DFT results

[r2SCAN] As2K3O6Y [P-3m1, No. 164]: conduction-band effective mass = 1.30 m₀
[r²SCAN+U] orthorhombic yttrium orthoferrite: conduction-band effective mass = 4.00 m₀
[r2SCAN] FeSi4P4 [P1]: conduction-band effective mass = 0.60 m₀
[r2SCAN] GaLiO4Si [R3, No. 146]: conduction-band effective mass = 0.49 m₀
[r²SCAN+U] MnWO3 [R-3]: conduction-band effective mass = 1.30 m₀
[r²SCAN+rVV10] GaMnSe3 [C2/m, No. 12]: conduction-band effective mass = 4.40 m₀
[r²SCAN+rVV10] AcIn2PuTe4 [P2/m, No. 10]: conduction-band effective mass = 11.00 m₀
[r²SCAN+rVV10] Cl6InPbY [P-31c, No. 163]: conduction-band effective mass = 1.70 m₀
[r²SCAN+rVV10] C26H16F8P2 [P-1, No. 2]: conduction-band effective mass = 6.60 m₀
[r²SCAN+rVV10] C16H12N2OS [P-1]: conduction-band effective mass = 12.00 m₀
[r2SCAN] RbCoZrS3 [P21/m]: conduction-band effective mass = 0.76 m₀
[r²SCAN+rVV10] HgSSeZn [R3m, No. 160]: conduction-band effective mass = 0.08 m₀
[r2SCAN] BaO13S4 [C2/c, No. 15]: conduction-band effective mass = 0.88 m₀
[r2SCAN] RbNbO(P2O7) [P21/c]: conduction-band effective mass = 2.80 m₀
[r²SCAN+U] Cs2KCeF6 [Fm-3m]: conduction-band effective mass = 5.00 m₀
[r2SCAN] LiLuSe2 [R-3m]: conduction-band effective mass = 0.44 m₀
[r2SCAN] K2O4Zn3 [C2/c, No. 15]: conduction-band effective mass = 0.34 m₀
[r2SCAN] LiBeAsO4 [I-4]: conduction-band effective mass = 0.60 m₀
[r²SCAN+U] CoF4Sr [I4/mcm, No. 140]: conduction-band effective mass = 2.60 m₀
[r2SCAN] CaEu2O6Te [R-3, No. 148]: conduction-band effective mass = 0.58 m₀
[r2SCAN] YAgF4 [Cmmm]: conduction-band effective mass = 0.62 m₀
[r²SCAN+rVV10] CeCs3S6Y2 [C2/m, No. 12]: conduction-band effective mass = 0.56 m₀
[r²SCAN+rVV10] Ca2SiSe4 [P21/m]: conduction-band effective mass = 0.60 m₀
[r²SCAN+rVV10] AgLiTe2Tl2 [Ibam, No. 72]: conduction-band effective mass = 0.24 m₀
[r2SCAN] AgCdF6Ga [P-31c, No. 163]: conduction-band effective mass = 0.50 m₀
[r²SCAN+U+rVV10] Cl5MnPbTl [C2/c, No. 15]: conduction-band effective mass = 1.10 m₀
[r²SCAN+U] melilite-type Eu2MnO7Si2: conduction-band effective mass = 0.54 m₀
[r²SCAN+rVV10] C10H10ClNO [P2_1, No. 4]: conduction-band effective mass = 5.50 m₀
[r²SCAN+U] F8GaLi2Mo [Cmmm, No. 65]: conduction-band effective mass = 1.10 m₀
[r²SCAN+rVV10] C6H11ClNO2Rh [P-1, No. 2]: conduction-band effective mass = 7.50 m₀
[r2SCAN] AlCa2S5Sc [Cmc2_1, No. 36]: conduction-band effective mass = 0.65 m₀
[r²SCAN+rVV10] O8SV2 [Pnma, No. 62]: conduction-band effective mass = 1.60 m₀